First-principles data

wurtzite ZnO with 4.17% Cd on the cation sublattice, stress-free, one quasi-random Zn46Cd2O48 cell / r²SCAN+rVV10 (remark: not checked against measurements) / thickness-mode electromechanical coupling coefficient kt² 8.9 %
wurtzite GaN alloyed with Mg and Ti at 16.7% and 16.7% of the cation sites, respectively, (0001) film at -2% biaxial strain, one quasi-random Ga32Mg8Ti8N48 cell / r²SCAN (remark: not checked against measurements) / thickness-mode electromechanical coupling coefficient kt² 1.2 %
wurtzite Al0.67Sc0.33N with 8.33% Y on the cation sublattice, stress-free, one quasi-random Al28Sc16Y4N48 cell / r²SCAN (remark: the same calculation in r2SCAN+rVV10 missed its lab check) / thickness-mode electromechanical coupling coefficient kt² 20.5 %
wurtzite Ga0.75Sc0.25N with 8.33% La on the cation sublattice, stress-free, one quasi-random Ga32Sc12La4N48 cell / r²SCAN+rVV10 (remark: not checked against measurements) / thickness-mode electromechanical coupling coefficient kt² 10.4 %
wurtzite AlN alloyed with Ca and Ti at 8.33% and 8.33% of the cation sites, respectively, (0001) film at -1% biaxial strain, one quasi-random Al40Ca4Ti4N48 cell / LDA (remark: the same calculation in r2SCAN+rVV10 missed its lab check) / thickness-mode electromechanical coupling coefficient kt² 7.6 %
wurtzite GaN with 33.3% La on the cation sublattice, (0001) film at +1% biaxial strain, one quasi-random Ga32La16N48 cell / LDA (remark: not checked against measurements) / thickness-mode electromechanical coupling coefficient kt² 5.8 %
wurtzite GaN with 25% Gd on the cation sublattice, stress-free, one quasi-random Ga36Gd12N48 cell / LDA (remark: not checked against measurements) / thickness-mode electromechanical coupling coefficient kt² 6.9 %
wurtzite GaN alloyed with Zn and Ge at 8.33% and 8.33% of the cation sites, respectively, stress-free, one quasi-random Ga40Zn4Ge4N48 cell / LDA (remark: not checked against measurements) / thickness-mode electromechanical coupling coefficient kt² 1.6 %